First-principles data

## bare Cu(111), surface Cu atom (bonded to 9 Cu, and to B and Cl of the adsorbate; 0.1 Å above the adsorbate-free surface's top heavy atom; one of 3 alike) beside intact adsorbed BCl3, coverage 1.14 per nm²
RPBE ΔSCF on r²SCAN+rVV10 geometries results
remark: its lab check passed, but had no case like this
Cu 2p3/2 binding energy (referenced to the Fermi level, calibrated to one measured line): 932.79 eV
binding energy offset of the copper 2p3/2 photoemission peak from the substrate's own peak: -0.02 eV